Simulation summary

RPBE run on rhombohedral BiAlO3, p = 2.5 GPa, P1 before relaxation (remark: doubtful: it includes the strain energy of another functional's geometry) finished: enthalpy relative to the R3c phase = -0.090 meV/atom
GGA-PBEsol run on rhombohedral bismuth scandium oxide (R3m), P = 5 GPa finished: enthalpy relative to the R3c phase = 64.74 meV/atom
r²SCAN run on MgPbO3 (Pnma), at 5 GPa finished: enthalpy relative to the R3c phase = 110.5 meV/atom